Simulation summary

RPBE run on Zn diffusion along the Σ3 (111)[1-10] symmetric tilt grain boundary in fcc Rh (remark: the same calculation in r2SCAN missed its lab check) finished: migration barrier of the Zn_Rh–V_Rh complex in the [1-10] direction = 1.47 eV, migration barrier of the Zn_Rh–V_Rh complex in the [11-2] direction = 1.47 eV